| crystal | case | method | remark | net Mo growth per cycle (100 °C) [atoms/nm²] | net Mo growth per cycle (200 °C) [atoms/nm²] | net Mo growth per cycle (300 °C) [atoms/nm²] | net Mo growth per cycle (400 °C) [atoms/nm²] |
|---|---|---|---|---|---|---|---|
| three-reactant thermal ALD of molybdenum on the Mo(110) facet, with a MoCl₄ dose, then an O₂ dose, then a CH₃OH dose | doses: 10 Pa for 2 s then 100 Pa for 10 s then 100 Pa for 10 s, with 5 s purges | a mean-field microkinetic model on rev-vdW-DF2 (worse than guessing on published processes) | this model missed its lab check; saturation is unsure, as dense layers rebuild the surface; no growth of Mo, with solid MoO2 favoured; that may be false, as this functional puts deposition too far uphill | 0.00 | 0.00 | 0.00 | 0.00 |